Calculated properties

Within DFT (PBEsol), the (113) surface of ZrNiGe2 (P4/nmm) (no spin) is found to have a surface energy of 1.7 J m-2.

Within r2SCAN+U+rVV10, the (001) surface of Ni3Fe2(SeO3)6·2H2O (P-1) is found to have a surface energy of 0.3 J m-2.

Interstitial H in CaPt3Ge (P4mm) was studied in r2SCAN meta-GGA, where its interstitial hydrogen binding energy equals -0.03 eV, its effective volume of one added hydrogen atom equals 1.6 Å³ and its Δμ_tot of the cell upon incorporation of a single H atom equals 0.00 Bohr magnetons.

monoclinic YSc3O6 (P21/m) was studied in SCAN, where its formation energy from the elements equals -3.9 eV atom⁻¹.

Within HSE06 hybrid DFT, triclinic Li4P2O7 (P-1) is found to have a computed Eg (direct) of 7.69 eV, a density of 2.34 g/cm3 and a signed distance to the hull of all other phases (positive above) of -10 meV/atom.

Within r2SCAN meta-GGA, monoclinic Y4C7 (P21/c) (species: O2) is found to have an energy released on O2 uptake of 11.27 eV per molecule and a gravimetric O2 uptake in the first step of 21.8 %.

cubic Fe64RhSi63 (Pm-3m) was studied in r2SCAN meta-GGA, where its density equals 6.94 g/cm3, its signed distance to the hull of all other phases (positive above) equals 27 meV/atom, its cohesive energy equals 4.93 eV atom⁻¹ and its DOS(EF) equals 0.14 per eV per atom.

orthorhombic Li4ZrO4 (Cmcm) was studied in G0W0@r2SCAN, before the exciton, where its computed Eg (G0W0, no excitonic correction) equals 7.13 eV.

tetragonal ScHfSb (P4/nmm) was studied in r2SCAN meta-GGA, where its surface energy γ of the lowest-energy face in its most stable termination equals 0.67 J m-2 and its work function of the most stable termination of the lowest-energy surface equals 4.16 eV.

Within r2SCAN meta-GGA, full-Heusler Ni2TiIn is found to have a magnetic moment per atom of 0.0 Bohr magnetons per atom.

CdI2-type HfS2 was studied in vdW-DF3-opt2, where its formation energy from the elements equals -1.6 eV atom⁻¹.

Within r2SCAN meta-GGA, the (10-11) surface of rhombohedral CaTa11N12 (R32) is found to have a surface energy of 2.5 J m-2.